Simulation summary

1. Sc8CAs3Se4 (R-3m): r2SCAN field gradient Vzz (C) 0.15 ×10²¹ V/m², field gradient's asymmetry (C) 0.00, field gradient Vzz (As) -0.79 ×10²¹ V/m², field gradient's asymmetry (As) 0.09, quadrupole coupling size (As) 5.95 MHz, highest NQR line (As) 2.98 MHz